r²SCAN+U run on VRb2F6 (space group I4/mmm) finished: mass density = 3.60 g cm⁻³, formation energy ΔE_cp relative to the most competing phases = 12 meV/atom
r2SCAN meta-GGA run on V2Sr7H2O9 (space group Immm) finished: mass density = 4.99 g cm⁻³, formation energy ΔE_cp relative to the most competing phases = 17 meV/atom, cohesive energy (E_coh) = 5.23 eV atom⁻¹
r2SCAN meta-GGA run on manganese pyroarsenate (space group C2/m) finished: mass density = 4.45 g cm⁻³, formation energy ΔE_cp relative to the most competing phases = 30 meV/atom, cohesive energy (E_coh) = 4.56 eV atom⁻¹
r2SCAN meta-GGA run on MgVSiO4 (space group Imma) finished: mass density = 4.02 g cm⁻³, formation energy ΔE_cp relative to the most competing phases = 35 meV/atom, cohesive energy (E_coh) = 6.02 eV atom⁻¹